DFT results

When interstitial Ru in zinc-blende AlAs is calculated with r²SCAN, the distance from the Ru atom to its nearest neighbour, Al (charge +2) is 2.56 Å, the distance from the Ru atom to its nearest neighbour, Al (charge +1) is 2.52 Å and the distance from the Ru atom to its nearest neighbour, Al (charge 0) is 2.50 Å.